Computed values

We ran MACE-MPA-0 (machine-learned potential) on orthorhombic Sn$_{4}$Pt [Ccce, orthorhombic] (under biaxial strain of -0.75% in the (001) plane) and found that its energy difference ΔE with respect to the unstrained lattice is 0.874 meV/atom and its average in-plane normal stress (+ tensile, − compressive) is -0.786 GPa.